Formula	Symmetry	Case	Method	Remark	Energy of substitution [eV]
Ti6Pt7Al16	Fm-3m	Hf substituting for Ti, 1 in 6	MACE-MPA-0 (machine-learned potential)	-	-0.2
Mg2Rh	P-62m	Ag_Mg (12-fold site), 1 of 18 replaced	LDA	doubtful: it includes the strain energy of another functional's geometry	0.6
GaAl3N2P2	P3m1	In substituting for Ga, 1 in 4	GGA-PBEsol	-	0.6
In5GaTe4Se2	P3m1	Pb substituting for In (site 4 of 5), 1 in 15	r²SCAN	-	0.1
Sr3InO	Pm-3m	Cd_In, 1 of 8 replaced	r²SCAN	doubtful	0.9
Sr2Zn2As3	C2/m	Al_Zn (site 1 of 2), 1 of 12 replaced	N12	doubtful: it includes the strain energy of another functional's geometry	0.1
Hg5Zn2Se7	P1	Sb_Se (site 2 of 4), 1 of 14 replaced	r²SCAN+SOC	doubtful: it includes the strain energy of another functional's geometry	1.5
HfZr2CN2	I4/mmm	O_C, 1 of 5 replaced	r²SCAN	doubtful	-2.8
D022 NbPd3	I4/mmm	Sc_Pd (site 1 of 2), 1 of 27 replaced	GGA-PBEsol	-	0.3
ilmenite-type ZnTiO3	-	As_Zn, 1 of 8 replaced	SOGGA	-	2.8
Ti3Ag	P4/nmm	Au_Ag, 1 of 8 replaced	HSE	-	-0.7
post-perovskite MgGeO3	-	Si_Mg, 1 of 6 replaced	HSE	doubtful: it includes the strain energy of another functional's geometry	4.4